Calculated properties

formula	space group	system	method	remark	result
Si(110), with one H on each top Si atom	-	etch step (*Si)(*SiH)2Si• + CF3I(g) → (*Si)(*SiH)2SiI + CF3(g) (the dangling bond taking I from CF3I), 1.25 nm² cell	rev-vdW-DF2//r2SCAN+rVV10	not checked against measurements	adsorption energy before reaction (negative if bound) -0.28 eV; reaction energy (from the separated reactants to the separated products) -0.49 eV; reaction energy (from the separated reactants to the adsorbed products, before desorption) -0.66 eV; desorption energy of the gaseous product 0.17 eV
clean Ni(111)	-	ordered monolayer of the phosphonic acid C7H9O3P (R-PO(OH)2 → RPO3H* + ½ H2, R = benzyl), 2-molecule cell, 4.81 molecules/nm²	r2SCAN+rVV10 on rev-vdW-DF2 geometries	this kind of calculation missed its lab check; such changes were mostly too negative	change in work function on coating -0.97 eV
HCOOH* → HCOO* + H* on Ru(101̄5) precovered with 8.9 O/nm²	-	slab area 1.35 × 10⁻¹⁴ cm² per cell	rev-vdW-DF2	the layer rearranges into a higher form than its reference, and a lower one may exist; the search may have missed a lower arrangement of the layer	O-H distance in the transition state (breaking bond) 1.53 Å; magnitude of the transition state's imaginary frequency (rigid slab) 919 cm-1; net Bader charge on the adsorbate in the transition state -0.39 e; zero-point correction to the forward barrier -0.23 eV
HCHO(ad) → CH₂(ad) + O(ad) on Cp/Rh(111) (Cp precoverage 1.9 × 10¹⁴ cm⁻²)	-	slab area 1.57 × 10⁻¹⁴ cm² per cell	r2SCAN+rVV10//rev-vdW-DF2	not checked against measurements; the slab's lower magnetic state isn't used	reaction energy (each species adsorbed separately) -0.35 eV
O vacancy near the interface of orthorhombic Hf₀.₅Zr₀.₅O₂(100) on amorphous Al₂O₃	-	depth 4.6 Å into o-Hf₀.₅Zr₀.₅O₂ measured from interface 2, 1 Hf + 2 Zr coordination	DFT-HSE06	one site in one model; this method missed its lab check	vertical level above valence band of orthorhombic Hf0.5Zr0.5O2 (charge +1 to 0) 5.03 eV; relaxation energy after the vertical transition (charge +1 to 0) 0.93 eV; vertical level above valence band of orthorhombic Hf0.5Zr0.5O2 (charge 0 to +1) 3.09 eV; relaxation energy after the vertical transition (charge 0 to +1) 1.01 eV; mass-weighted displacement ΔQ between the charge states (+1/0) 3.0 amu^½ Å
clean GaN(101̄0) surface	-	reaction NH3(g) → NH2* + H* (dissociative adsorption; NH2 goes to the Ga atom and H to the N atom) at two top atoms that face each other across a trough (bare Ga and bare N), slab model with a 1.32 nm² lateral cell	transition-state theory on ωB97M-V//r2SCAN+rVV10	r2SCAN+rVV10 missed its lab check on barriers	log10 of the rate constant of crossing the barrier in s⁻¹ (from the adsorbed state, 700 °C) 11.9; log10 of the rate constant of crossing the barrier in s⁻¹ (from the adsorbed state, 900 °C) 12.1; log10 of the rate constant of crossing the barrier in s⁻¹ (from the adsorbed state, 1100 °C) 12.3
entrance-channel complex of the protolysis RhCl(PF₃)₂(g) + HN(CH₃)₂(g) → Rh(N(CH₃)₂)(PF₃)₂(g) + HCl(g)	-	singlet state	r2SCAN-D4//ωB97X-D3(BJ)	not checked against measurements	enthalpy at 298 K relative to the separated reactants -166.8 kJ/mol
Ge–Si oxidation by H₂O₂(aq) in SiGe modeled as the GeH₂(SiH₃)-SiH₃ cluster	-	no further explicit waters, etchant at 1 mol/L, one-step oxidation	ωB97M-V/SMD//B3LYP-D4	this method missed its lab check; the change with temperature is unreliable; ωB97M-V's barriers for Ge and SiGe are far above those from measured etch rates	Gibbs energy barrier at 80 °C (largest rise from the reactants or any minimum reached first) 166.4 kJ/mol; log10 of the Eyring rate per bond in s⁻¹ (80 °C, 1 mol/L of etchant) -11.8
amorphous InGaZnO_x (In/Ga/Zn molar ratio 10/1/1)	-	In atom (bonded to 5 O; to 6 O without the defect; 2.18 Å from the defect) at an O vacancy (charge 0; the missing O was bonded to 3 In and 1 Ga; nearest metals Ga at 1.5 Å, In at 2.2 Å, In at 2.2 Å, In at 2.8 Å and In at 3.6 Å)	HSE06 on r2SCAN geometries	such values missed their lab check, which had only other elements; a learned potential made the glass; the structure isn't a minimum in HSE06; includes a lasting rearrangement of the glass	quadrupole coupling C_Q of ¹¹⁵In -216 MHz
m-hafnium(IV) oxide	-	nearest-neighbor Vac_Hf–S_O pair, charge -1, spin 1/2, on the O site with 3 Hf at a mean 2.08 Å, about C1 symmetry, nucleus: O with 3 Hf at 2.03 to 2.18 Å, 5.01 Å from the atom with the most spin	r2SCAN on HSE06 geometries	this charge is never the stable one; the sign means little, as η is near 1	quadrupole coupling eQVzz/h of ¹⁷O 0.61 MHz
m-zirconium(IV) oxide	-	nearest-neighbor C_O–Al_Zr pair, charge +2, at a 3-fold site of O, C1 symmetry, local vibrational mode: the 2nd highest of 2, mainly a stretch of O-C	DFT-r2SCAN	-	share of the mode's kinetic energy (on the defect's C) 0.64; share of the mode's kinetic energy (on an O 1.39 Å from the defect's C) 0.27; share of the mode's kinetic energy (on an O 1.34 Å from the defect's C) 0.06
t-phase HfO₂ (P42/nmc) with 6.25% La (cation-site basis) and 1.56% compensating O vacancies (O-site basis)	-	+2% biaxial strain relative to the polar phase's (111) plane, lowest-energy orientation for this phase, one Hf₃₀La₂O₆₃ SQS cell	DFT-r2SCAN	not checked against measurements; the tetragonal cell is distorted, and is tetragonal only on average	theoretical band gap (counting any defect levels) 4.67 eV
alpha-germanium(II) selenide	-	Mnᵢ	r2SCAN+rVV10	a lower state may be missing; this charge state isn't settled	local moment on the Mn atom (charge +2, in its PAW sphere) 4.21 μB; local moment on the Mn atom (charge 0, in its PAW sphere) 4.20 μB; local moment on the Mn atom (charge -1, in its PAW sphere) 4.13 μB
5-layer stack of H-MoTe2 in AbA BcB AbA BcB CaC stacking	-	bottom-up stacking notation, uppercase anions	r2SCAN+rVV10	not checked against measurements	conduction band minimum relative to the vacuum above (at 0.60 of the way from Γ to K) -4.058 eV; share of the conduction band minimum on layer 1 from the bottom 11 %; share of the conduction band minimum on layer 2 from the bottom 24 %; share of the conduction band minimum on layer 3 from the bottom 40 %; share of the conduction band minimum on layer 4 from the bottom 20 %; share of the conduction band minimum on layer 5 from the bottom 4 %
hydroxylated α-Al2O3(1-102), with 4.1 terminal OH and 4.1 bridging OH per nm²	-	Si atom (in ClH2Si; bonded to 2 H and Cl, and to O of the surface) of reacted SiH2Cl2 (split into ClH2Si (on O) and Cl (on Al)), coverage 0.82 per nm²	HSE06 ΔSCF on r2SCAN+rVV10 geometries	its lab check passed, but had no case like this; other products may be lower	core-level Si 2p3/2 binding energy (from the vacuum level of the adsorbate-free surface, calibrated to one measured line) 108.27 eV
reaction Cu(hfac)(vtms)* → Cu(vtms)* + hfac* on Al-terminated θ-CuAl2(001) precovered with 13.7 H per nm²	-	1.83 nm² cell, hfac: hexafluoroacetylacetonate, vtms: vinyltrimethylsilane, SiC5H12	harmonic transition-state theory on rev-vdW-DF2	this method missed its lab check on clean surfaces' barriers; the surface itself rearranges; the layer rearranges into a higher form than its reference, and a lower one may exist; it may split as it lands; may include a further rebuilding of the surface; may be too fast, as any rise to the separated fragments isn't counted	log10 of the forward rate constant in s⁻¹ (200 °C) 12.3; log10 of the forward rate constant in s⁻¹ (300 °C) 12.3; log10 of the forward rate constant in s⁻¹ (400 °C) 12.4
amorphous oxide of Ga and Zn in the atomic ratio 2:1	-	Ga atom (with a share of the trapped electrons; neighbours O at 1.90, 1.92 and 1.93 Å; nearest metal Ga at 2.42 Å; 1.61 Å from the defect) at an O vacancy with one H 3.6 Å away (charge -1; as H on metal; the missing O was bonded to 2 Ga and 1 Zn; the metals nearest to the vacant site are Ga at 1.5 Å, Ga at 1.6 Å, Zn at 2.1 Å, Ga at 3.2 Å and Ga at 3.2 Å)	LAK ΔSCF on r2SCAN geometries	not checked against measurements; a learned potential made the glass; metals trap two of the electrons; includes a lasting rearrangement of the glass; without the cell's charged background, about 0.2 eV higher per unit of positive charge	core-level Ga 2p binding-energy shift (relative to its element's mean in the defect-free film) -0.55 eV
(101) face of α-cristobalite (SiO₂) bearing 4.9 single silanols (≡Si–OH) per square nanometre	-	reaction O-AlCl2* + H2O2 → O-AlCl(OOH)* + HCl (co-reactant's ligand exchange; following O-H* + AlCl3 → O-AlCl2* + HCl; the grafted Al is bonded to one O and one OH of the surface), simulation box cross-sectional area: 1.63 nm2	HSE06-D3(BJ)//r2SCAN+rVV10	r2SCAN+rVV10 missed its lab check on barriers; a higher saddle may lie on the way	activation barrier (from the adsorbed state) 1.31 eV; transition-state energy (relative to the separated reactants) 0.41 eV; reverse barrier (from the adsorbed products) 0.51 eV
indium monophosphide (InP)	F4̄3m, No. 216	In vacancy at the In-core 30° Shockley partial, Burgers vector 1/6⟨112⟩, line along ⟨110⟩, glide plane (111), core structure: glide set, with its core atoms paired along the line, one defect per 16.7 Å of line	DFT-r2SCAN	a neighbour fills the vacancy at the core or in the bulk	distance of its best site from the core's centre (charge +1) 0.8 Å; excess Voronoi volume of its best site in the clean core (charge +1) 5.0 %
short-circuited Pt/o-Hf₀.₅Zr₀.₅O₂/Pt heterostructure (polar Pca2_1 phase, all layers (111)-oriented)	-	6 cation planes thick, ordered alloy, fcc Pt strained to fit the film, abrupt single-domain model, polarization counted from cubic fluorite, with 1/2 O removed and 1/2 N added for each outermost cation at its top interface, polarized toward the top interface	r2SCAN+rVV10	not checked against measurements; an electrode reconstructed	out-of-plane electric field in the film (negative if it opposes the polarization) -1.3 MV/cm
4H-carborundum	-	nearest-neighbor Ti_Si–Mg_Si pair, 4H polytype, charge -1, spin 1/2, on the quasi-cubic site of Si and the quasi-cubic site of Si, about C1 symmetry, nucleus: Si with 4 C at 1.85 to 1.89 Å, 1.85 Å from the atom with the most spin, mean of 2 alike	r2SCAN on HSE06 geometries	the isotropic part lacks core polarization	isotropic ²⁹Si hyperfine coupling a 26.1 MHz; axial ²⁹Si hyperfine coupling b (A∥ = a + 2b) 0.50 MHz
V_O near the a-Hf₀.₅Zr₀.₅O₂/a-SiO₂ interface	-	at a depth of 1.2 Å in amorphous Hf₀.₅Zr₀.₅O₂ from interface 1	HISS	one site in one model; shallow levels aren't counted; a nearby site is lower; a lower state of another sort isn't counted; a lower structure may be missing	stable charge with the Fermi level at the VBM of amorphous Hf0.5Zr0.5O2 2 e; stable charge with the Fermi level at the CBM of amorphous Hf0.5Zr0.5O2 0.00 e
clean (010) face of orthorhombic NiSi (Pnma, shortest axis b)	-	Ta atom (in F4Ta; bonded to 4 F, and to Si of the surface) of reacted TaF5 (split into F4Ta (on Si) and F (on Si)), areal coverage of 0.89 per square nanometer	r2SCAN on r2SCAN+rVV10 geometries	the thin slab distorts; the surface is metastable, as it has a lower form; other products may be lower	Bader charge of Ta (ground state) 2.30 e; Bader charge of Ta (with the core hole, counting its charge) 1.80 e; adsorbate's gain of Bader electrons with the core hole (which overstates the charge transfer) 1.33
initially bare Al(111), then modified (added Cl: 10.9 per nm²)	-	recoil ejection of AlCl2 from the surface, kick along the outward normal to the group AlCl2 as a whole, which has 2 Al-Cl bonds to the surface and whose Al lies 1.96 Å below the highest atom, 0.83 nm² cell at 0 K	DFT-r2SCAN	this method missed its lab check on differences between elements' cohesive energies	frozen-atom removal energy (to take neutral AlCl2 far away with every atom frozen) 3.63 eV
the reaction 2 Ni(iPr-dad)2(g) + 5 Al(CH3)2Cl(g) → Ni2Al3(s) + 3/2 AlCl3(g) + 1/2 AlCl(g) + 17 C2H2(g) + 8 HCN(g) + 26 H2(g)	-	iPr-dad: 1,4-diisopropyl-1,4-diazabutadiene	rev-vdW-DF2	this method missed its lab check, putting depositions too far uphill	electronic reaction energy 62.59 eV; reaction free energy with each gas at 1 bar (200 °C) 24.84 eV; reaction free energy with each gas at 1 bar (300 °C) 18.48 eV; reaction free energy with each gas at 1 bar (400 °C) 12.04 eV
RuCl₂(CO)₃(a) → RuCl₂(CO)₂(a) + CO(a) on Al-terminated RuAl(100) with 5.6 adsorbed CH₃ per nm²	-	slab area 1.07 × 10⁻¹⁴ cm² per cell	harmonic transition-state theory on RPBE//rev-vdW-DF2	the layer rearranges into a higher form than its reference, and a lower one may exist; may be too fast, as any rise to the separated fragments isn't counted	log10 of the forward rate constant in s⁻¹ (200 °C) 1.9; log10 of the forward rate constant in s⁻¹ (300 °C) 4.0; log10 of the forward rate constant in s⁻¹ (400 °C) 5.5
bare (101̄0)-oriented β-Si₃N₄ surface	-	surface N atom (bonded to 2 Si, and to B of the adsorbate; level with the adsorbate-free surface's top heavy atom) beside reacted BCl3 (split into BCl2 (on N) and Cl (on Si)), areal coverage of 0.76 per square nanometer	r2SCAN ΔSCF on r2SCAN+rVV10 geometries	its lab check passed, but had no case like this; other products may be lower	core-level N 1s binding energy (from the vacuum level of the adsorbate-free surface, calibrated to one measured line) 403.62 eV; core-level N 1s binding-energy shift (relative to the substrate's own line) 0.10 eV; initial-state part of the N 1s shift (relative to the substrate's own line) -0.04 eV; final-state (screening) part of the N 1s shift (relative to the substrate's own line) 0.14 eV
W/o-ZrO₂/W stack in short circuit ((001)-oriented Pca2_1 film, (110)-oriented metal)	-	monodomain film of 8 cation layers, body-centered cubic tungsten strained to match it, abrupt interfaces, cubic fluorite as the nonpolar reference	PBEsol on r2SCAN+rVV10 geometries	not checked against measurements	out-of-plane electric field in the film (negative if it opposes the polarization) 1.8 MV/cm
Mo	Im-3m	cleavage through a sheet of V on Mo sites in the (100) plane, 2.52 V per nm² or 1 per 4 primitive cells of the plane, neutral cell, cut between atomic planes 1.58 Å apart, with V in the crystal before cleaving	DFT-r2SCAN	r2SCAN probably overstates the clean faces' magnetism	Bader charge of V 0.69 e; shortest V-Mo distance 2.712 Å; expansion normal to the sheet -0.03 Å
Tl-substituted SiGe (F-43m, 1.56% Tl occupancy on the Si site, 3.7×10²⁰ cm⁻³)	-	ordered alloy supercell, periodic charge-neutral doping, pristine r2SCAN lattice constants, SOC not included	TASK on r2SCAN geometries	not checked against measurements	Fermi level below the valence band edge 0.195 eV; Fermi level below the conduction band edge 1.168 eV
O at an interstitial site near the interface between (112̄0)-oriented 4H-SiC and its SiO₂ overlayer	-	d = 0.0 Å from interface 1 into a-SiO₂, bonding: 3 Si (q = +2), 2 Si (q = -2)	DFT-HSE06	one site in one model; the defect moves or rebonds away from this site; its depth differs with its charge	net spin moment (charge state +2) 0.00 μB; length of the O atom's shortest bond, to Si (charge state +2) 1.746 Å; intrinsic atomic orbital (IAO) charge of the O atom (charge state +2) -0.80 e
Ge-I	-	Ce on Ge's site	DFT-HSE06	a further charge may be stable; this method missed its lab check	lowest stable charge -1 e